First-principles data

Calculations on CaTiCl6 in R-3 with HLE17 (remark: doubtful) yield a mean electron effective mass of 3.91 m_e.
With DFT (PBEsol), we obtain for Cu5MnAs in P4/mmm (at 20 gigapascals) a volume of 11.8 Å³/atom.
Calculations on NiAs-type SnIr (-1.5% equibiaxial strain in (11-20)) with DFT-LDA yield a density of states within about 0.2 eV of the Fermi level of 0.434 states/eV per atom, a mean Fermi velocity of 7.106 10⁵ m/s, an energy relative to the unstrained cell of 6.325 meV/atom and a mean in-plane stress, positive in tension of -3.450 GPa.
With DFT (PBEsol), we obtain for U2CoC2 in I4/mmm a lowest optical phonon at the zone centre (negative if imaginary) of 82.65 cm⁻¹.
With r2SCAN meta-GGA, we obtain for monoclinic TaBiBa2O6 (-4.5% [010] uniaxial strain) a hole mass (harmonic mean over directions) of 0.418 m_e, an energy relative to the unstrained cell of 17.32 meV/atom and a uniaxial stress, positive in tension of -7.687 GPa.
Calculations on MnPd8 in I4/mmm (spins antiparallel between neighbouring (001) planes) with DFT (PBEsol) yield a lattice constant a of 8.187 Å, a lattice constant c of 3.873 Å, a density of 11.60 g/cm³ and a mean distance to the nearest neighbour of 2.701 Å.
Calculations on AgAlO2 in P63/mmc (+4.5% shear strain between [0001] and [11-20]) with AM05 (remark: doubtful) yield a hole mass (harmonic mean over directions) of 6.346 m_e.
With GFN1-xTB (tight binding), we obtain for WMo2TiSe8 in P3m1 (+1.2% uniaxial strain along [11-20]) (remark: doubtful: it relaxed to a cell whose proportions differ from the given one's by over 8%) a density of states within about 0.4 eV of the Fermi level of 0.336 states/eV per atom, an energy relative to the unstrained cell of 1.060 meV/atom and a uniaxial stress, positive in tension of 1.384 GPa.